## Pb2WTiO6 (C2/m, No. 12)
HISS results
theoretical band-gap energy: 0.00 eV

## ZrHfSnS6 (P3m1)
BEEF-vdW results
atomic volume: 24.8 Å³ per atom

## GeS2 (I-42d), +2% biaxial strain in the (100) plane, other dimensions held
PBEsol+D3(BJ) results
hole effective mass (harmonic mean over directions): 0.516 m_e
elastic strain energy: 4.326 meV atom⁻¹
average of the two in-plane principal stresses (tension taken as positive): 1.529 GPa

## Au7AgPdSn3 (Imm2, No. 44)
r2SCAN results
mass per unit volume: 14.51 g/cm³
mean NN distance: 2.923 Å
unit cell dimension a: 4.233 Å
b-axis lattice constant: 4.255 Å
c-axis length: 24.77 Å
average nearest-neighbor distance at the 12-coordinate Pd site: 2.940 Å

## carbon bisulfide (Cmce, No. 64), 1 GPa
HSE12s results
theoretical band-gap energy: 3.82 eV

## strontium monoaluminate (Ama2, No. 40)
SCAN results
remark: doubtful: it includes the strain energy of another functional's geometry
E_f: -3.40 eV/atom
measured: SrAl2O4 (P21): formation enthalpy = -2338.9 kJ/mol (298 K)

## V6PdSn (P3)
PET-OMAD-S (machine-learned potential) results
shear modulus (VRH average): 61.86 GPa
Young's modulus (Voigt–Reuss–Hill average): 166.6 GPa
C11: 257.0 GPa
C12: 133.7 GPa
C13: 150.1 GPa
C33: 251.0 GPa

## Ta4As5 (I4/m, No. 87)
SevenNet-l3i5 (machine-learned potential) results
atomic volume: 18.7 Å³ per atom

## Ni4Cu5Al3 (P3m1, No. 156)
PBEsol results
density of electronic states g(E) within roughly 0.4 eV on either side of the Fermi level: 0.473 states/eV per atom

## SnHfMoSe6 (P3m1, No. 156)
r2SCAN+rVV10 results
mass per unit volume: 6.681 g/cm³
mean NN distance: 2.639 Å
unit cell dimension a: 3.667 Å
c-axis length: 18.51 Å
average nearest-neighbor distance at the 6-coordinate Hf site: 2.651 Å

## Ta8Co (I4/mmm, No. 139), ε_biax = -3% in the (001) plane
r2SCAN-L results
theoretical band-gap energy: 0.00 eV

## Zn2Cd2SSe2Te (Amm2, No. 38)
Stillinger-Weber (force field) results
atomic volume: 25.8 Å³ per atom

## KAgF2 (Pmma, No. 51)
SevenNet-0 (machine-learned potential) results
remark: without LO-TO splitting
highest optical phonon frequency at Γ: 283 1/cm

## C2CdN2Se2 (P2_1/c, No. 14)
r2SCAN results
remark: doubtful: it includes the strain energy of another functional's geometry
E_f: 0.19 eV/atom

## Cs2NiRhS4 (P2/c, No. 13), -1% uniaxial deformation along [010]
r2SCAN results
net spin moment: 0.12 Bohr magnetons per atom

## Hg3Zn4Te7 (Cm)
BEEF-vdW results
remark: doubtful: it includes the strain energy of another functional's geometry
E_f: -0.27 eV/atom